Computed values

In2AuSb3 (010) (#44), 20.9 Å film | PBE | calculated band gap 0.00 eV